compound  symmetry  functional  result
RbLaYPt6  No. 164  DFT-r2SCAN  density 13.75 g cm⁻³; energy above the convex hull of competing phases 70 meV per atom; cohesion energy 5.61 eV per atom; total density of states (TDOS) at EF 0.56 per eV per atom
ThPa2Te9  No. 2  optB86b-vdW  density 7.85 g cm⁻³; total density of states (TDOS) at EF 0.222 per eV per atom
CeThO4  No. 166  r2SCAN+rVV10  density 8.67 g cm⁻³; energy above the convex hull of competing phases 9 meV per atom; cohesion energy 7.68 eV per atom
Zr4SiC2N3  P3m1  DFT-r2SCAN  density 6.32 g cm⁻³; cohesion energy 7.06 eV per atom; total density of states (TDOS) at EF 0.204 per eV per atom
CsPd2As2  No. 12  DFT-r2SCAN  density 6.16 g cm⁻³; energy above the convex hull of competing phases -56 meV per atom; cohesion energy 3.49 eV per atom; total density of states (TDOS) at EF 0.28 per eV per atom
Sr23HgZr4O32  No. 65  PBE0  density 4.97 g cm⁻³
Zr2Ta2C3As  P63/mmc  DFT-PBEsol  density 10.25 g cm⁻³; energy above the convex hull of competing phases 87 meV per atom; total density of states (TDOS) at EF 0.51 per eV per atom
La3NiInS7  No. 173  DFT-r2SCAN  density 4.78 g cm⁻³; energy above the convex hull of competing phases 8 meV per atom; cohesion energy 5.11 eV per atom